DFT results

tetragonal Ag2ScGaS4 (space group #121) was studied in DFT (r2SCAN), where its C33 equals 73.93 GPa, its C44 equals 15.26 GPa, its Poisson's ratio ν_H in the Hill approximation equals 0.409, its polycrystalline longitudinal elastic wave velocity v_l equals 4.441 km/s, its shear sound speed (polycrystalline) equals 1.743 km/s and its Debye temperature from elastic constants equals 207.4 K.
Within DFT (r2SCAN), Ba2Pd6GaAs (space group R-3m) is found to have a C33 of 109.2 GPa, a C44 of 17.10 GPa, a Poisson's ratio ν_H in the Hill approximation of 0.384, a polycrystalline longitudinal elastic wave velocity v_l of 3.811 km/s, a shear sound speed (polycrystalline) of 1.654 km/s and a Debye temperature from elastic constants of 198.8 K.
rhombohedral LiIrSn2O6 (space group #146) was studied in DFT (PBEsol), where its C33 equals 152.8 GPa, its C44 equals 75.88 GPa, its Poisson's ratio ν_H in the Hill approximation equals 0.289, its polycrystalline longitudinal elastic wave velocity v_l equals 5.196 km/s, its shear sound speed (polycrystalline) equals 2.829 km/s and its Debye temperature from elastic constants equals 418.2 K.
Within hybrid DFT (HSE06), YAuPb (space group P63/mmc) is found to have a C33 of 85.35 GPa, a C44 of 33.81 GPa, a Poisson's ratio ν_H in the Hill approximation of 0.303, a polycrystalline longitudinal elastic wave velocity v_l of 3.274 km/s, a shear sound speed (polycrystalline) of 1.740 km/s and a Debye temperature from elastic constants of 199.3 K.
Within DFT (PBEsol), hexagonal SrPdSb (space group #194) is found to have a C33 of 58.84 GPa, a C44 of 25.65 GPa, a Poisson's ratio ν_H in the Hill approximation of 0.328, a polycrystalline longitudinal elastic wave velocity v_l of 3.717 km/s, a shear sound speed (polycrystalline) of 1.879 km/s and a Debye temperature from elastic constants of 210.6 K.
Within DFT (PBEsol), Ca2RhPt3 (space group R-3m) is found to have a C33 of 260.2 GPa, a C44 of 64.39 GPa, a Poisson's ratio ν_H in the Hill approximation of 0.294, a polycrystalline longitudinal elastic wave velocity v_l of 4.580 km/s, a shear sound speed (polycrystalline) of 2.474 km/s and a Debye temperature from elastic constants of 313.7 K.
Ta8Ru3Zn (space group P4/mmm) was studied in DFT (r2SCAN), where its C33 equals 315.1 GPa, its C44 equals 101.8 GPa and its Poisson's ratio ν_H in the Hill approximation equals 0.385.
Within vdW-DF2, tetragonal SrAl2S4 (space group #97) is found to have a C33 of 113.5 GPa, a C44 of 22.33 GPa, a Poisson's ratio ν_H in the Hill approximation of 0.247, a polycrystalline longitudinal elastic wave velocity v_l of 5.079 km/s, a shear sound speed (polycrystalline) of 2.942 km/s and a Debye temperature from elastic constants of 332.1 K.
Within DFT (PBEsol), tetragonal Mo3Pt5 (space group #123) is found to have a C33 of 464.6 GPa, a C44 of 134.6 GPa, a Poisson's ratio ν_H in the Hill approximation of 0.294, a polycrystalline longitudinal elastic wave velocity v_l of 5.199 km/s, a shear sound speed (polycrystalline) of 2.807 km/s and a Debye temperature from elastic constants of 378.8 K.
Within r2SCAN+rVV10, trigonal NbWMoSe6 (space group #156) is found to have a C33 of 46.49 GPa, a C44 of 15.07 GPa and a Poisson's ratio ν_H in the Hill approximation of 0.231.
Within DFT (PBEsol), trigonal NaHf2N3 (space group #164) is found to have a C33 of 213.0 GPa, a C44 of 52.82 GPa, a Poisson's ratio ν_H in the Hill approximation of 0.237, a polycrystalline longitudinal elastic wave velocity v_l of 5.336 km/s, a shear sound speed (polycrystalline) of 3.134 km/s and a Debye temperature from elastic constants of 445.4 K.
tetragonal CuSnSb2 (space group #122) was studied in DFT (PBEsol), where its C33 equals 63.45 GPa, its C44 equals 10.42 GPa and its Poisson's ratio ν_H in the Hill approximation equals 0.429.
tetragonal Ti2NbAl5 (space group #139) was studied in DFT (PBEsol), where its C33 equals 204.7 GPa, its C44 equals 110.4 GPa, its Poisson's ratio ν_H in the Hill approximation equals 0.236, its polycrystalline longitudinal elastic wave velocity v_l equals 7.381 km/s, its shear sound speed (polycrystalline) equals 4.338 km/s and its Debye temperature from elastic constants equals 572.1 K.
rhombohedral ordered Ta0.5Nb0.5S2 (space group #160) was studied in rVV10, where its C33 equals 55.81 GPa, its C44 equals 13.09 GPa and its Poisson's ratio ν_H in the Hill approximation equals 0.250.
rhombohedral Mg4PdHg2 (space group #166) was studied in BEEF-vdW, where its C33 equals 92.91 GPa, its C44 equals 15.11 GPa, its Poisson's ratio ν_H in the Hill approximation equals 0.318, its polycrystalline longitudinal elastic wave velocity v_l equals 3.326 km/s, its shear sound speed (polycrystalline) equals 1.719 km/s and its Debye temperature from elastic constants equals 205.7 K.
CdSbAs (space group P3m1) was studied in DFT-LDA, where its C33 equals 93.41 GPa, its C44 equals 47.70 GPa, its Poisson's ratio ν_H in the Hill approximation equals 0.313, its polycrystalline longitudinal elastic wave velocity v_l equals 3.897 km/s, its shear sound speed (polycrystalline) equals 2.034 km/s and its Debye temperature from elastic constants equals 237.3 K.
Within rVV10, trigonal HgGeTe (space group #156) is found to have a C33 of 22.91 GPa, a C44 of 12.44 GPa, a Poisson's ratio ν_H in the Hill approximation of 0.304, a polycrystalline longitudinal elastic wave velocity v_l of 2.204 km/s, a shear sound speed (polycrystalline) of 1.171 km/s and a Debye temperature from elastic constants of 125.0 K.
La6Co2Ni (space group P-31m) was studied in DFT (r2SCAN), where its C33 equals 28.68 GPa, its C44 equals 3.79 GPa, its Poisson's ratio ν_H in the Hill approximation equals 0.346, its polycrystalline longitudinal elastic wave velocity v_l equals 2.280 km/s, its shear sound speed (polycrystalline) equals 1.106 km/s and its Debye temperature from elastic constants equals 116.8 K.
Sc5FeAg4 (space group P4/mmm) was studied in DFT (r2SCAN), where its C33 equals 124.8 GPa, its C44 equals 46.60 GPa, its Poisson's ratio ν_H in the Hill approximation equals 0.322, its polycrystalline longitudinal elastic wave velocity v_l equals 4.818 km/s, its shear sound speed (polycrystalline) equals 2.468 km/s and its Debye temperature from elastic constants equals 309.4 K.
Within DFT (PBEsol), tetragonal Tl4WO5 (space group #79) is found to have a C33 of 86.07 GPa, a C44 of 30.95 GPa, a Poisson's ratio ν_H in the Hill approximation of 0.294, a polycrystalline longitudinal elastic wave velocity v_l of 2.780 km/s, a shear sound speed (polycrystalline) of 1.501 km/s and a Debye temperature from elastic constants of 191.6 K.
tetragonal Sc2Pd2Sn (space group #127) was studied in DFT (PBEsol), where its C33 equals 131.1 GPa, its C44 equals 45.30 GPa, its Poisson's ratio ν_H in the Hill approximation equals 0.352, its polycrystalline longitudinal elastic wave velocity v_l equals 4.657 km/s, its shear sound speed (polycrystalline) equals 2.227 km/s and its Debye temperature from elastic constants equals 282.0 K.
tetragonal IrGa4Al (space group #140) was studied in hybrid DFT (HSE06), where its C33 equals 271.1 GPa, its C44 equals 20.32 GPa, its Poisson's ratio ν_H in the Hill approximation equals 0.331, its polycrystalline longitudinal elastic wave velocity v_l equals 4.484 km/s, its shear sound speed (polycrystalline) equals 2.254 km/s and its Debye temperature from elastic constants equals 294.5 K.
TeAsCl (space group P3m1) was studied in DFT-LDA, where its C33 equals 43.56 GPa, its C44 equals 19.17 GPa and its Poisson's ratio ν_H in the Hill approximation equals 0.251.
Within DFT (r2SCAN), trigonal Cd2Mg2SeTe3 (space group #156) is found to have a C33 of 68.60 GPa, a C44 of 11.87 GPa, a Poisson's ratio ν_H in the Hill approximation of 0.346, a polycrystalline longitudinal elastic wave velocity v_l of 3.571 km/s, a shear sound speed (polycrystalline) of 1.734 km/s and a Debye temperature from elastic constants of 181.6 K.